Computed values

[HSE06 on r²SCAN+rVV10 geometries] substitutional zirconium at the Hf site in the 180° polarization domain wall lying on (110) in Pca2_1 Hf0.5Zr0.5O2, with the tetragonal pattern reversed and the polar layers in register, cations ordered in planes that alternate along c, charge 0, defect at (0.5, 0.5, 0) of the non-polar parent's cell, one defect per 74 Å² of wall, wall moving with oxygen crossing the cation plane (remark: not checked against measurements; depends on the cell's width): energy barrier for the domain wall to step through the defect in the easier direction = 0.271 eV, activation energy for the domain wall to step through the defect (harder direction) = 0.297 eV, ΔE_barrier for the DW to pass the defect, overall, easier direction = 0.303 eV, largest overall uphill energy for the domain wall to get past the defect, harder of the two directions = 0.305 eV, total barrier to moving the same area of domain wall with no defect present = 0.283 eV
[r²SCAN+rVV10] B-for-Al substitution at the (10-10) 180° domain wall of wurtzite-structure AlN, zigzag IDB* held planar during migration, -2% biaxial strain normal to the polar axis, one defect in charge state 0 per 92 Å² of boundary (remark: not checked against measurements): energy barrier for the domain wall to step through the defect in the easier direction = 3.441 eV, activation energy for the domain wall to step through the defect (harder direction) = 3.557 eV, ΔE_barrier for the DW to pass the defect, overall, easier direction = 4.048 eV, largest overall uphill energy for the domain wall to get past the defect, harder of the two directions = 4.048 eV, total barrier to moving the same area of domain wall with no defect present = 3.814 eV
[HSE06 on r²SCAN+rVV10 geometries] substitutional silicon at the Hf site in the 180° polarization domain wall lying on (010) in Pca2_1 Hf0.5Zr0.5O2, wall preserving the tetragonal pattern and polar-layer registry, alternating cation layers stacked along c, defect of charge 0 at (0, 0, 0) in the nonpolar parent cell, one per 53 Å² of wall, oxygen shifting only within its metal tetrahedron as the wall advances (remark: not checked against measurements; the defect partly reverses its neighbours): energy barrier for the domain wall to step through the defect in the easier direction = 0.065 eV, activation energy for the domain wall to step through the defect (harder direction) = 0.465 eV, ΔE_barrier for the DW to pass the defect, overall, easier direction = 0.992 eV, largest overall uphill energy for the domain wall to get past the defect, harder of the two directions = 0.993 eV
[r²SCAN+rVV10] Lu in place of Ga at the 180° domain wall on (21-30) in wurtzite GaN, an IDB* with a kink every 2½ cells, whose step moves those kinks, charge 0, one defect per 87 Å² of wall (remark: not checked against measurements): energy barrier for the domain wall to step through the defect in the easier direction = 0.884 eV, activation energy for the domain wall to step through the defect (harder direction) = 0.896 eV, ΔE_barrier for the DW to pass the defect, overall, easier direction = 1.241 eV, largest overall uphill energy for the domain wall to get past the defect, harder of the two directions = 1.308 eV, total barrier to moving the same area of domain wall with no defect present = 1.138 eV